1. an extra W atom in amorphous W64B20N16, relaxed from the largest voids, mean over sites: RPBE on r²SCAN geometries (remark: not checked against measurements; a learned potential made the glass) solution energy with bulk tungsten as the reference state 0.71 eV
2. ScAl (#221), substitutional molybdenum impurity at the aluminum site (Mo_Al): RPBE on r²SCAN geometries (remark: not checked against measurements) heat of solution of molybdenum (references: bulk Mo and bulk Al) 0.08 eV
3. a-SiOₓ (x = 1.75, Si40O70 model), one He atom, deepest energy well in a single cell, centered 3.13 Å from the closest atom of the undisturbed matrix, with a closest contact of 3.12 Å between He and O: rev-vdW-DF2 on r²SCAN+rVV10 geometries (remark: not checked against measurements; the glass is a bond-switching model) solution energy E_sol (gas-phase reference, negative = bound) -0.06 eV
4. tantalum disilicide (#180), O at a vacancy trap on the Si sublattice, O 1-fold coordinated to Si, vacancy creation included, O from H2O precursor giving off H2, Si removed to its elemental phase: r²SCAN+rVV10 on rescaled r²SCAN geometries (remark: not checked against measurements) solution energy without ZPE correction 2.67 eV, ΔE_sol (with r2SCAN ZPE correction) 2.45 eV
5. a-ZnSnO3, one Ne atom, deepest energy well in a single cell, centered 2.23 Å from the closest atom of the undisturbed matrix, with a closest contact of 2.47 Å between Ne and O: rev-vdW-DF2 on r²SCAN+rVV10 geometries (remark: not checked against measurements; a learned potential made the glass; a lower site may be missing) solution energy E_sol (gas-phase reference, negative = bound) 0.80 eV
6. Ru2Al3 (#139), substitutional tungsten impurity at the aluminum site (W_Al), lowest-energy inequivalent site, rich limits bounded by the elemental phases or spontaneous vacancy formation, competing compounds not considered: PBEsol on r²SCAN geometries (remark: not checked against measurements) defect formation energy of dissolved W, Ru-rich chemical potentials, bulk W reference -0.22 eV, defect formation energy of dissolved W, Al-rich chemical potentials, bulk W reference 0.90 eV
7. a-HfAl2O5, one N2 molecule, deepest energy well in a single cell, centered 2.12 Å from the closest atom of the undisturbed matrix, with a closest contact of 2.40 Å between N and O: r²SCAN+rVV10 (remark: not checked against measurements; a learned potential made the glass; for the intact gas, which may also react with the glass) solution energy E_sol (gas-phase reference, negative = bound) 0.74 eV, ΔZPE of dissolution 0.07 eV
8. ruthenium monosilicide (#221), Br at a vacancy trap on the Si sublattice, Br coordination: 8 Ru + 6 Si, vacancy E_f included, Br ref.: HBr with H2 evolved, Si ref.: pure element: PBEsol on rescaled r²SCAN geometries (remark: not checked against measurements) solution energy without ZPE correction 5.25 eV, ΔE_sol (with r2SCAN ZPE correction) 5.25 eV
9. Ta4N3 (#139), nickel interstitial defect (Ni_i), ordered-vacancy NaCl-type structure: DFT (r2SCAN) (remark: not checked against measurements; the ideal crystal is unstable in this method) E_sol(Ni) vs. bulk Ni 2.43 eV
10. hafnium(IV) carbide (#225), F at a vacancy trap on the C sublattice, fluorine absorbed from gaseous F2 at a site bordered by 6 Hf, counting the cost of creating the vacancy by moving one C to its elemental phase: RPBE on rescaled r²SCAN geometries (remark: not checked against measurements) solution energy without ZPE correction -2.72 eV, ΔE_sol (with r2SCAN ZPE correction) -2.71 eV
11. an extra Be atom in organosilicate glass (SiCOH) with two methyl groups to three Si, charge 0, mean over cells' lowest sites: r²SCAN+rVV10 on r²SCAN geometries (remark: not checked against measurements; the glass is a bond-switching model) solution energy with bulk beryllium as the reference state 0.83 eV, incorporation energy relative to an isolated Be atom -3.06 eV
12. a-TiSi2O6, one NH3 molecule, deepest energy well in a single cell, centered 2.28 Å from the closest atom of the undisturbed matrix, with a closest contact of 1.95 Å between N and Si: rev-vdW-DF2 on r²SCAN+rVV10 geometries (remark: not checked against measurements; a learned potential made the glass) solution energy E_sol (gas-phase reference, negative = bound) -0.98 eV
13. NiSi (Pnma), interstitial V: PBEsol on r²SCAN geometries (remark: not checked against measurements; it pushes an atom of Ni off its site) E_sol(V) vs. bulk V 1.88 eV
14. niobium subnitride (#162), chlorine interstitial defect (Cl_i), minimum-energy configuration, Cl_N plus kicked-out N, Cl coordination 6 Nb + 1 N, off-lattice host N, Cl2(g) as the Cl reservoir: DFT (r2SCAN) (remark: not checked against measurements; the lowest interstitial has a host atom off its site, which may take a high barrier to reach; in the undisturbed crystal it would dissolve less, bind to vacancies more strongly and perhaps move faster) solution energy without ZPE correction 3.67 eV, solution energy E_sol including zero-point energy 3.72 eV
15. vanadium disilicide (#180), bound B–vacancy pair, with the vacancy on the V site,, B coordination: 4 Si + 3 V, vacancy E_f included, reference states: α-B (rhombohedral) and pure V: PBEsol on rescaled r²SCAN geometries (remark: not checked against measurements) solution energy without ZPE correction 4.21 eV
16. interstitial Mg in amorphous Ti47N33O20, initially placed in the largest voids and relaxed, averaged over sites: PBEsol on r²SCAN geometries (remark: not checked against measurements; a learned potential made the glass; the glass settled further at some sites) solution energy with bulk magnesium as the reference state -0.27 eV
17. Nb4N3 (#139), substitutional lithium impurity at the niobium site (Li_Nb), most favorable crystallographically distinct site: PBEsol on r²SCAN geometries (remark: not checked against measurements) heat of solution of lithium (references: bulk Li and bulk Nb) 0.41 eV
18. an extra W atom in amorphous LaAlO3, charge +2, Fermi level at mid-gap, mean over cells' lowest sites: DD-PBE0 on r²SCAN geometries (remark: not checked against measurements; a learned potential made the glass) incorporation energy relative to an isolated W atom -5.21 eV
19. tungsten mononitride (#221), C at a vacancy trap on the W sublattice, C coordinated by 5 W, vacancy formation energy included, referenced to diamond and elemental W: r²SCAN+rVV10 on rescaled r²SCAN geometries (remark: not checked against measurements) solution energy without ZPE correction 3.36 eV
20. an extra Ni atom in amorphous Zn2SiO4, charge +1, Fermi level at mid-gap, mean over cells' lowest sites: PBEsol on r²SCAN geometries (remark: not checked against measurements; a learned potential made the glass) solution energy with bulk nickel as the reference state 0.98 eV, incorporation energy relative to an isolated Ni atom -4.48 eV
21. pentatitanium trisilicide (#193), substitutional hafnium impurity at the titanium site (Hf_Ti), most favorable crystallographically distinct site: DFT (r2SCAN) (remark: not checked against measurements) heat of solution of hafnium (references: bulk Hf and bulk Ti) -0.08 eV
22. HfB2 (P6/mmm), interstitial Fe: DFT (r2SCAN) (remark: not checked against measurements; may not be converged with the cell's size; it pushes an atom of B off its site) E_sol(Fe) vs. bulk Fe 8.08 eV
23. amorphous Na2Si2O5, one Ar atom, at one cell's lowest site, centred 3.01 Å from the nearest atom of the undisturbed glass, closest contact Ar to Na 3.04 Å: r²SCAN+rVV10 (remark: not checked against measurements; a learned potential made the glass) solution energy E_sol (gas-phase reference, negative = bound) -0.25 eV, ΔZPE of dissolution 0.01 eV
24. ruthenia (#136), N at a vacancy trap on the O sublattice, nitrogen absorbed from gaseous N2 at a site bordered by 3 Ru, counting the cost of creating the vacancy by moving one O to its elemental phase: PBEsol on rescaled r²SCAN geometries (remark: not checked against measurements; run without spin, though r2SCAN would give the crystal moments) solution energy without ZPE correction 2.23 eV, ΔE_sol (with r2SCAN ZPE correction) 2.26 eV